DFT results

When Ba<sub>2</sub>SiS<sub>4</sub> (space group P2<sub>1</sub>/m) is calculated with hybrid DFT (HSE06), the calculated maximum bandgap in the neighbourhood of the Fermi energy is 4.173 eV and the calculated occupied-unoccupied gap is 4.173 eV. We ran DFT-PBEsol on MgCdHg<sub>2</sub>Te<sub>4</sub> (space group R3m) (remark: without LO-TO splitting) and found that its highest optical phonon frequency at Γ is 254 1/cm. We ran DFT (r2SCAN) on a substitutional Sb impurity at the As site (SbAs) in In<sub>3</sub>AsSSe<sub>2</sub> (space group Pmn2<sub>1</sub>) (1 in 4) and found that its lattice parameter a is 4.170 Å, its lattice parameter b is 16.74 Å, its c-axis length is 5.991 Å, its average distance from the dopant site to its 4 nearest neighbors is 2.768 Å and its volume change per atom is 2.005 %. We ran DFT (r2SCAN) on a HfZr<sub>2</sub>SiC<sub>4</sub>(11-20) slab (space group P3m1) (3.4 Å film) and found that its ionization potential (IP) is 3.84 eV. When Rb<sub>2</sub>CuAuBr<sub>6</sub> (space group I4/mmm) is calculated with DFT (r2SCAN), the harmonic mean of the directional hole effective masses is 0.260 mₑ. When a two-dimensional (2D) nanosheet of SnPt<sub>3</sub>S<sub>2</sub>Se<sub>6</sub> is calculated with BEEF-vdW (remark: doubtful), the ionization potential (IP) is 5.91 eV. When a substitutional Al impurity at the Ag site (AlAg) in Ag<sub>3</sub>AsO<sub>4</sub> (space group P-43n) (8.33% Al) is calculated with DFT (r2SCAN), the N(E) within ~0.4 eV of E<sub>F</sub> is 0.055 states/eV per atom. When a substitutional Si impurity at the Ga site (SiGa) in SC16 GaAs (1 in 32) is calculated with DFT-PBEsol (remark: doubtful), the ΔE<sub>sub</sub> is 0.72 eV. When a CrPd<sub>3</sub>Cu<sub>3</sub>(0001) slab (space group P6<sub>3</sub>/m) (11.0 Å film) is calculated with DFT-PBEsol (remark: not the ground state), the mean nearest-neighbour distance is 2.546 Å, the slab thickness between the outermost nuclei is 8.799 Å and the smallest interatomic separation is 2.536 Å. We ran rVV10 on TaSn3S4Se4 (space group Pm) (remark: without LO-TO splitting) and found that its highest optical phonon frequency at Γ is 350 1/cm. We ran r2SCAN+rVV10 on the (110) surface of Ca3CuN2O (space group P4/mmm) (9.8 Å film) and found that its calculated energy gap is 0.00 eV. We ran hybrid DFT (HSE06) on the (001) surface of IrNi3B2 (space group C2/m) (12.0 Å film) and found that its calculated energy gap is 0.00 eV. We ran DFT (r2SCAN) on an YGe(001) slab (space group I4<sub>1</sub>/amd) (21.3 Å film) and found that its work function is 2.60 eV. When Cd<sub>8</sub>S<sub>7</sub>Se (space group P3m1) is calculated with HSE12, the calculated maximum bandgap in the neighbourhood of the Fermi energy is 2.109 eV and the calculated occupied-unoccupied gap is 2.109 eV. When SrMgTiPt<sub>2</sub> (space group I-4m2) is calculated with r2SCAN+D3(BJ)-ATM, the N(E) within ~0.4 eV of E<sub>F</sub> is 0.823 states/eV per atom. We ran vdW-DF on a Rb<sub>2</sub>NaIrBr<sub>6</sub>(10-10) slab (space group P-3m1) (6.4 Å film) (remark: doubtful: it includes the strain energy of another functional's geometry) and found that its surface energy σ is 0.20 J/m^2.